First-principles data

According to DFT-PBEsol, Cd2SnS2Te (space group P3m1) has a bulk elastic modulus of 65 GPa. At the PET-OMAD-S (machine-learned potential) level, Cd8Pt3Cu (space group Pm-3m) shows a bulk elastic modulus of 88 GPa. According to DFT-PBEsol, MgPtPdSn (space group Pmmm) has a bulk elastic modulus of 139 GPa. According to PET-OMAD-S (machine-learned potential), Ba6SSe3Te2 (space group C2/m) has a bulk elastic modulus of 36 GPa. According to EAM (force field), AlCuPt2Co2 (space group P4mm) (remark: doubtful: it relaxed to a cell whose proportions differ from the given one's by over 8%) has a bulk elastic modulus of 150 GPa. At the DFT-PBEsol level, Cd8S6TeSe (space group Pm) shows a bulk elastic modulus of 57 GPa. At the hybrid DFT (HSE06) level, Mo2TiTaP4 (space group Pmm2) shows a bulk elastic modulus of 213 GPa. At the MACE-MPA-0 (machine-learned potential) level, SnNi2 (space group P4/nmm) shows a bulk elastic modulus of 130 GPa. According to DFT-PBEsol, PbInScCl6 (space group P312) has a bulk elastic modulus of 17 GPa. According to DFT-PBEsol, SnTi3C (space group Pm-3m) has a bulk elastic modulus of 162 GPa. At the MACE-MPA-0 (machine-learned potential) level, MgRuAs (space group P4/nmm) shows a bulk elastic modulus of 101 GPa. At the DFT (r2SCAN) level, germanium diarsenide (GeAs2) (space group Pa-3) shows a bulk elastic modulus of 68 GPa. At the PET-OMat-S (machine-learned potential) level, Zn2Be2S3Se (space group Pm) shows a bulk elastic modulus of 73 GPa. At the DFT (r2SCAN) level, Zr2YN3 (space group P-3m1) shows a bulk elastic modulus of 230 GPa. At the DFT-PBEsol level, SnInCu (space group Ima2) shows a bulk elastic modulus of 76 GPa. At the PET-MAD-S 1.6 (machine-learned potential) level, Hg3SnMg2Se3Te3 (space group Cm) shows a bulk elastic modulus of 33 GPa. At the PET-OMAD-S (machine-learned potential) level, MgTlSb (space group P4/nmm) shows a bulk elastic modulus of 31 GPa. According to PET-MAD-S 1.6 (machine-learned potential), Fr2Ga2Bi2O (space group C2/m) has a bulk elastic modulus of 20 GPa. According to hybrid DFT (HSE06), AuLa2Ba (space group P4mm) has a bulk elastic modulus of 26 GPa. At the DFT (r2SCAN) level, Zn3CdSSe2Te (space group P1) shows a bulk elastic modulus of 60 GPa. According to DFT-PBEsol, TaTiBa2O6 (space group Fm-3m) has a bulk elastic modulus of 181 GPa. At the PET-MAD-S 1.6 (machine-learned potential) level, In3Ga3N2P2As2 (space group P1) shows a bulk elastic modulus of 83 GPa. At the DFT (LDA) level, IrHfLiGe (space group F-43m) shows a bulk elastic modulus of 178 GPa. According to Stillinger-Weber (force field), Hg7S3SeTe3 (space group R3m) has a bulk elastic modulus of 51 GPa. According to PET-OMat-S (machine-learned potential), GaBNSb (space group P3m1) has a bulk elastic modulus of 95 GPa. According to PET-OMat-S (machine-learned potential), Ag5Pt (space group Cmmm) has a bulk elastic modulus of 104 GPa. At the DFT (r2SCAN) level, TlGeGaF6 (space group P3) shows a bulk elastic modulus of 21 GPa. At the PET-OMAD-S (machine-learned potential) level, PtPdK4S4 (space group Cm) shows a bulk elastic modulus of 35 GPa. According to PET-MAD-S 1.6 (machine-learned potential), PbCu2Se2Te (space group Imm2) has a bulk elastic modulus of 53 GPa. At the DFT-PBEsol level, Ti3TaC2Si2 (space group Pmm2) shows a bulk elastic modulus of 164 GPa. According to DFT (LDA), beryllium monoxide (BeO) (space group Pm-3n) has a bulk elastic modulus of 185 GPa. In experiments on BeO (P63mc), the bulk modulus is 228 GPa. At the PET-OMat-S (machine-learned potential) level, V2MoN (space group C2/m) shows a bulk elastic modulus of 235 GPa.